DFT results

Task: estimate the harmonic transition-state theory on r2SCAN+rVV10//rev-vdW-DF2 result for the reaction NiCp(NO)* → Ni(Cp)* + NO* on Ni-terminated δ-Ni2Si(100) (axes b < a < c) precovered with 4.8 I per nm² (1.05 nm² cell) (remark: the same calculation in rev-vdW-DF2 missed its lab check on clean surfaces' barriers; no saddle was found on the path; may be too fast, as any rise to the separated fragments isn't counted).
Answer: log10 of the rate constant of the forward reaction in s⁻¹ at 200 °C 10.6, log10 of the rate constant of the forward reaction in s⁻¹ at 300 °C 11.2, log10 of the rate constant of the forward reaction in s⁻¹ at 400 °C 11.6 and log10(sr) at 300 °C, with sr the reactive sticking coefficient without blocking by the layer 0.0

Q: What does harmonic transition-state theory on RPBE//rev-vdW-DF2 give for the dissociation of BOC(CH3)(CHC(CH3)(O))* into acac* and B* on Ir(100) (acac: acetylacetonate) (remark: the barrier may be too low, as DFT didn't follow the whole path)?
A: The log10 of the rate constant of the forward reaction in s⁻¹ at 200 °C is 3.3, the log10 of the rate constant of the forward reaction in s⁻¹ at 300 °C is 5.1, the log10 of the rate constant of the forward reaction in s⁻¹ at 400 °C is 6.4 and the log10 of the reverse reaction rate per site in s⁻¹ at unit coverages and 300 °C is 6.5.

Q: What does harmonic transition-state theory on optB88-vdW//rev-vdW-DF2 give for the reaction Mo(CH2CHCH2)Cp(CO)2* → MoCp(CO)2* + CH2CHCH2* on Mo(110) precovered with 9.1 NH per nm² (supercell area of 1.75 nm²) (remark: the same calculation in rev-vdW-DF2 missed its lab check on clean surfaces' barriers; the layer has a lower arrangement that the search missed; the layer rearranges into a higher form than its reference, and a lower one may exist; the barrier may be far too high, as the top wasn't joined to the reactant; no saddle, as the path falls straight to the products; may be too fast, as any rise to the separated fragments isn't counted)?
A: The log10 of the rate constant of the forward reaction in s⁻¹ at 200 °C is 9.3, the log10 of the rate constant of the forward reaction in s⁻¹ at 300 °C is 10.0, the log10 of the rate constant of the forward reaction in s⁻¹ at 400 °C is 10.4 and the log10(sr) at 300 °C, with sr the reactive sticking coefficient without blocking by the layer is 0.0.

Q: What does harmonic transition-state theory on r2SCAN+rVV10//rev-vdW-DF2 give for the reaction SiH3Cl* → SiH2Cl* + H* on Si-terminated TaSi2(10-12) precovered with 3.9 N(CH3)2 per nm² (1.53 nm² cell) (remark: the same calculation in rev-vdW-DF2 missed its lab check on clean surfaces' barriers; a pose with a barely broken bond is lower; an adsorbed state may be short-lived; the saddle has no imaginary mode on a rigid slab; the layer rearranges into a higher form than its reference, and a lower one may exist)?
A: The log10 of the rate constant of the forward reaction in s⁻¹ at 200 °C is 9.7, the log10 of the rate constant of the forward reaction in s⁻¹ at 300 °C is 9.9 and the log10 of the rate constant of the forward reaction in s⁻¹ at 400 °C is 10.0.

Q: What does harmonic transition-state theory on rev-vdW-DF2 give for the NH3* → NH2* + H* step on an Ru(0001) slab with 1.9 Me-amd per nm² already adsorbed (1.59 nm² cell, Me-amd: N,N'-dimethylacetamidinate) (remark: this method missed its lab check on clean surfaces' barriers)?
A: The log10 of the rate constant of the forward reaction in s⁻¹ at 200 °C is 0.6, the log10 of the rate constant of the forward reaction in s⁻¹ at 300 °C is 2.6, the log10 of the rate constant of the forward reaction in s⁻¹ at 400 °C is 4.0 and the log10 of the reverse reaction rate per site in s⁻¹ at unit coverages and 300 °C is 1.4.

Q: What does harmonic transition-state theory on rev-vdW-DF2 give for the reaction Al(CH3CH(CH2)CH3)2F* → Al(CH3CH(CH2)CH3)F* + CH3CH(CH2)CH3* on Al-terminated D023-ZrAl3(110) (remark: this method missed its lab check on barriers)?
A: The log10 of the rate constant of the forward reaction in s⁻¹ at 200 °C is 12.3, the log10 of the rate constant of the forward reaction in s⁻¹ at 300 °C is 12.3, the log10 of the rate constant of the forward reaction in s⁻¹ at 400 °C is 12.4, the log10 of the reverse reaction rate per site in s⁻¹ at unit coverages and 300 °C is 10.3 and the log10 of the reactive sticking probability at 300 °C is 0.0.

Task: estimate the harmonic transition-state theory on r2SCAN+rVV10//rev-vdW-DF2 result for the reaction SiH2Cl2* → SiH2Cl* + Cl* on Si-terminated C54-TiSi2(111) precovered with 1.7 C6H6 per nm² (1.82 nm² cell) (remark: the same calculation in rev-vdW-DF2 missed its lab check on clean surfaces' barriers; it may split as it lands; the saddle has no imaginary mode on a rigid slab).
Answer: log10 of the rate constant of the forward reaction in s⁻¹ at 200 °C 9.1, log10 of the rate constant of the forward reaction in s⁻¹ at 300 °C 9.8 and log10 of the rate constant of the forward reaction in s⁻¹ at 400 °C 10.3

Q: What does harmonic transition-state theory on RPBE//rev-vdW-DF2 give for the reaction Al(CH2CHCH2)I* → Al(CH2CHCH2)* + I* on Al-terminated Ni2Al3(10-11)?
A: The log10 of the rate constant of the forward reaction in s⁻¹ at 200 °C is 10.8, the log10 of the rate constant of the forward reaction in s⁻¹ at 300 °C is 11.0, the log10 of the rate constant of the forward reaction in s⁻¹ at 400 °C is 11.2 and the log10 of the reverse reaction rate per site in s⁻¹ at unit coverages and 300 °C is 9.7.